Relaxed structures from a DFT study of the aqueous half-reaction [VO2F(OH)]⁻ + H2O + e⁻ ⇌ [VOF(OH)3]²⁻

They can include metastable forms and fragments. Learned potentials proposed many of the starting structures.

A dissolved species (1 F, 3 H, 4 O and 1 V atoms, charge -2, doublet), relaxed in B3LYP-D4 in a continuum of water:
9
pbc="F F F"
V 0.228 0.34 -0.024
F 2.135 -0.058 -0.014
O 0.195 -0.682 1.624
O 0.347 -0.025 -1.924
O -1.639 -0.196 -0.211
O 0.184 1.953 0.27
H 1.109 -0.793 1.928
H -0.539 -0.127 -2.302
H -2.021 -0.412 0.652

A dissolved species (1 F, 3 H, 4 O and 1 V atoms, charge -2, doublet), relaxed in B3LYP-D4 in a continuum of water:
9
pbc="F F F"
V -0.296 0.027 0.454
F -2.205 0.3 0.734
O 0.199 -0.452 1.941
O -0.882 -1.471 -0.627
O 1.352 0.083 -0.606
O -0.254 1.952 0.251
H 0.61 2.229 -0.09
H -0.172 -1.881 -1.143
H 1.647 -0.786 -0.914

A dissolved species (1 F, 3 H, 4 O and 1 V atoms, charge -2, doublet), relaxed in B3LYP-D4 in a continuum of water:
9
pbc="F F F"
V 0.062 -0.276 0.175
F -0.621 0.785 1.666
O -1.803 -0.686 -0.154
O 0.836 -1.508 0.932
O 0.282 -0.643 -1.728
O 1.232 1.237 -0.129
H 1.111 -0.265 -2.055
H 1.214 1.799 0.66
H -2.313 -0.442 0.632

A dissolved species with 12 outer waters (1 F, 27 H, 16 O and 1 V atoms, charge -2, doublet), relaxed in B3LYP-D4 in a continuum of water:
45
pbc="F F F"
V 1.253 -0.4 0.519
F 3.178 -0.589 0.275
O 1.332 -2.035 1.519
O 1.25 0.079 -1.358
O -0.633 -0.856 0.238
O 1.176 0.906 1.509
H 2.233 -2.264 1.806
H 0.414 -0.138 -1.804
H -0.964 -1.481 0.899
O -2.142 1.388 0.358
H -1.595 0.555 0.331
H -1.471 2.108 0.413
O -1.007 0.904 3.211
H -1.712 1.044 2.556
H -0.189 0.959 2.664
O 4.385 -2.198 1.966
H 4.731 -2.949 1.461
H 4.034 -1.574 1.284
O 3.211 -0.091 -3.175
H 3.03 0.645 -3.778
H 2.49 -0.032 -2.488
O 1.107 2.76 -1.954
H 0.36 2.795 -2.595
H 1.205 1.798 -1.735
O 0.872 -2.181 5.915
H 0.378 -2.077 5.061
H 0.397 -2.878 6.39
O -2.863 -3.306 -2.963
H -3.63 -3.334 -2.373
H -2.372 -2.488 -2.696
O -0.02 3.215 0.535
H 0.461 2.482 0.981
H 0.349 3.182 -0.38
O -0.447 -1.861 3.54
H -0.73 -0.922 3.472
H 0.229 -1.962 2.814
O -1.084 2.848 -3.688
H -1.412 3.757 -3.766
H -1.783 2.368 -3.18
O -1.447 -1.067 -2.283
H -2.005 -0.266 -2.381
H -1.213 -1.08 -1.313
O -2.859 1.365 -2.228
H -2.679 1.434 -1.248
H -3.82 1.439 -2.334

A dissolved species with 12 outer waters (1 F, 27 H, 16 O and 1 V atoms, charge -2, doublet), relaxed in B3LYP-D4 in a continuum of water:
45
pbc="F F F"
V 0.763 -0.411 0.075
F 2.687 -0.373 -0.178
O 1.152 -1.169 1.788
O 0.716 -0.946 -1.794
O -0.939 -1.31 0.19
O 0.408 1.196 0.25
H 2.047 -0.908 2.079
H -0.155 -1.286 -2.073
H -1.281 -1.44 1.091
O 0.693 1.134 -3.509
H 0.392 0.753 -4.348
H 0.756 0.358 -2.884
O -0.437 -0.058 3.666
H -0.769 0.754 3.224
H 0.17 -0.469 2.99
O 3.505 0.179 2.98
H 3.359 0.097 3.933
H 3.012 0.993 2.719
O -3.781 0.678 1.293
H -4.682 1.035 1.289
H -3.552 0.486 0.347
O -1.857 -1.638 -3.187
H -2.296 -1.015 -2.561
H -1.678 -1.106 -3.977
O 2.088 2.395 2.09
H 1.508 2.745 2.783
H 1.474 1.997 1.427
O -1.174 2.263 -1.751
H -0.622 2.003 -0.978
H -0.623 1.959 -2.507
O -2.647 -1.481 2.741
H -1.893 -1.017 3.175
H -3.134 -0.764 2.282
O 4.312 -2.117 -1.384
H 3.766 -1.477 -0.871
H 3.758 -2.265 -2.181
O -2.759 0.03 -1.147
H -2.287 0.855 -1.411
H -2.065 -0.487 -0.626
O 2.374 -2.265 -3.421
H 2.564 -1.654 -4.148
H 1.759 -1.758 -2.816
O -1.47 2.06 2.105
H -0.842 1.793 1.396
H -2.324 1.653 1.842

A dissolved species with 12 outer waters (1 F, 29 H, 17 O and 1 V atoms, charge -2, doublet), relaxed in B3LYP-D4 in a continuum of water:
48
pbc="F F F"
V 0.461 0.804 0.788
F 2.395 0.967 0.635
O 0.787 -0.641 2.004
O 0.509 0.925 -1.156
O -1.299 -0.014 0.49
O 0.089 2.209 1.528
H 1.719 -0.752 2.249
H -0.354 0.718 -1.545
H -1.673 -0.416 1.288
O 0.381 -3.88 -0.404
H -0.188 -3.171 -0.791
H 1.28 -3.487 -0.338
O 0.956 3.361 -2.072
H 0.871 2.41 -1.76
H 1.573 3.351 -2.818
O -3.379 -3.541 0.073
H -2.687 -3.851 0.714
H -3.691 -4.346 -0.368
O 3.921 -0.967 1.633
H 3.656 -1.667 0.998
H 3.452 -0.175 1.281
O -1.321 -4.238 1.737
H -0.614 -4.135 1.055
H -1.212 -3.459 2.335
O -2.968 1.573 -0.83
H -3.373 0.998 -1.496
H -2.355 0.97 -0.314
O 0.962 4.584 0.416
H 1.064 4.27 -0.511
H 0.661 3.772 0.887
O -1.173 6.312 0.447
H -0.944 6.992 1.098
H -0.397 5.696 0.446
O -1.453 -2.016 -1.313
H -1.362 -1.26 -0.671
H -2.201 -2.539 -0.949
O 2.917 -2.696 -0.361
H 2.715 -2.006 -1.05
H 3.569 -3.283 -0.773
O 2.28 -0.796 -2.184
H 1.835 -1.204 -2.942
H 1.611 -0.157 -1.804
O -1.85 3.767 -2.162
H -0.876 3.658 -2.189
H -2.182 2.975 -1.681
O -1.051 -1.992 3.307
H -0.311 -1.477 2.861
H -0.749 -2.145 4.214

A dissolved species with 12 outer waters (1 F, 29 H, 17 O and 1 V atoms, charge -2, doublet), relaxed in B3LYP-D4 in a continuum of water:
48
pbc="F F F"
V -0.008 -0.752 0.494
F 1.717 -1.493 0.981
O -0.533 -1.291 2.28
O 0.363 -1.531 -1.242
O -1.853 -1.004 0.033
O 0.26 0.873 0.438
H 0.239 -1.381 2.859
H -0.423 -1.531 -1.809
H -2.451 -0.841 0.783
O -0.778 -5.342 0.153
H -0.028 -4.875 -0.279
H -1.066 -4.748 0.883
O 2.075 1.915 -2.963
H 2.283 0.94 -2.912
H 2.458 2.236 -3.793
O 2.576 -0.692 -2.535
H 3.175 -0.599 -1.76
H 1.729 -1.007 -2.116
O -3.047 -0.412 2.815
H -2.097 -0.679 2.764
H -3.043 0.571 2.794
O -2.497 0.234 -2.287
H -2.317 -0.233 -1.428
H -1.825 0.947 -2.298
O -0.708 3.118 1.697
H -0.788 3.723 0.925
H -0.349 2.288 1.307
O 3.871 -0.289 -0.059
H 3.566 0.646 -0.057
H 3.121 -0.773 0.363
O -3.116 2.386 2.704
H -3.171 2.778 3.588
H -2.242 2.691 2.343
O 2.616 2.24 -0.191
H 1.781 1.804 0.094
H 2.524 2.289 -1.165
O -1.698 -3.727 2.248
H -1.48 -4.127 3.103
H -1.263 -2.831 2.267
O -0.455 2.194 -1.896
H 0.384 2.148 -2.41
H -0.238 1.711 -1.064
O 1.318 -4.031 -1.167
H 0.99 -3.087 -1.182
H 2.115 -4.008 -0.617
O -0.884 4.602 -0.677
H -0.699 3.786 -1.209
H -0.104 5.164 -0.799
